Simulation summary

Task: estimate the r²SCAN result for Ba2Au3In4Ge (P-4m2).
Answer: imaginary part of the interband dielectric function at 3 eV 11 and imaginary part of the interband dielectric function at 5 eV 5.9

Q: What does HSE06 give for Ag3ReBr2Cl6 (C2/m)?
A: The calculated band gap in one spin channel is 2.10 eV.

Task: estimate the r²SCAN result for Ti2CuH2 (I4/mmm).
Answer: magnetic moment per atom 0.00 μ_B/atom

Task: estimate the r²SCAN+U result for Ba3Zr2VO9 (C2/m).
Answer: magnetic moment per atom 0.00 μ_B/atom

Q: What does r²SCAN give for Sr3Mg4Sn4 (Immm)?
A: The C44 is 32.0 GPa, the C55 is 30.1 GPa and the C66 is 43.9 GPa.

Q: What does r²SCAN+U give for TlFeSbF6 (P1)?
A: The μ_0M_s is 0.30 T.

Task: estimate the r²SCAN result for SrMnPdGe2 (I-4m2).
Answer: bulk elastic modulus 78 GPa

Q: What does r²SCAN+rVV10 give for LiPbSb (P4/nmm)?
A: The average Bader charge of Li is 0.87 e, the average Bader charge of Pb is 0.34 e and the average Bader charge of Sb is -1.21 e.